Simulation summary

Nb-W-Mn compound Nb$_{5}$WMn$_{4}$ [P4/mmm, #123], (101) surface plane, 12.0 Å thin film / r²SCAN / total magnetic moment per atom 0.35 μ_B/atom
Mo-Pt-Ni compound MoPtNi$_{2}$ [I$\bar{4}$m2, #119] / SevenNet-0 (machine-learned potential) (remark: doubtful: it relaxed to a cell whose proportions differ from the given one's by over 8%) / C$_{44}$ 70.64 GPa / Poisson's ratio (Voigt–Reuss–Hill average) 0.409 / longitudinal wave velocity of the polycrystalline aggregate 4.542 km/s / speed of sound (shear waves, polycrystal) 1.780 km/s / elastic-constant Debye temperature T$_{D}$ 254.6 K
BaCuBiAs [P4/nmm], neutral As-on-Cu antisite, 32-atom cell / r²SCAN+D4 / DOS near E$_{F}$ (about ±0.4 eV) 0.502 states/eV per atom
BeBr2 [Ibam], Se substituting for Br, 12.5% Se / HSE06@PBE / calculated widest band gap in the vicinity of the Fermi level 3.823 eV / calculated occupied-unoccupied gap 1.946 eV / total magnetization of the cell 1 μ_B / largest single-site spin moment (m$_{max}$) 0.346 μ_B
Ni3Bi2Se2 [I213], S substituting for Se, 1 in 8 / r²SCAN / DOS near E$_{F}$ (about ±0.4 eV) 0.316 states/eV per atom
AsP [R$\bar{3}$m, #166], nanosheet, 3L / BEEF-vdW (remark: doubtful) / workfunction 4.13 eV
(100)-oriented LaIr$_{2}$GeSi surface [I4mm, #107], 12.4 Å thin film / HSE06 / DOS near E$_{F}$ (about ±0.2 eV) 0.259 states/eV per atom
PtCu3 [I4/mmm], (100) surface, 3.7 Å film / PBEsol / surface energy 1.97 J/m2
ordered Mg$_{1.75}$Cd$_{0.25}$Rh [Imma, #74], dopants on mutually distant sites / HSE06 (remark: doubtful: it includes the strain energy of another functional's geometry) / defect–defect interaction energy (negative if attractive) 0.013 eV
Mn-Co-Rh-Al compound MnCoRh$_{2}$Al$_{4}$ [I4mm, #107] / SOGGA (remark: doubtful: it includes the strain energy of another functional's geometry) / mixing energy relative to MnCo$_{3}$Al$_{4}$ and MnRh$_{3}$Al$_{4}$ in the P4/mmm structure 16.90 meV atom⁻¹
mercury zinc selenide HgZn$_{2}$Se$_{3}$ [Cc, #9], Au replacing Hg, site fraction 1/6 / OFR2 (remark: doubtful: it includes the strain energy of another functional's geometry) / substitution energy 1.19 eV
Ba$_{3}$Tm$_{2}$O$_{5}$Cl$_{2}$ [I4/mmm, #139] / HSE06 / calculated occupied-unoccupied gap 5.038 eV / largest single-site spin moment (m$_{max}$) 1.958 μ_B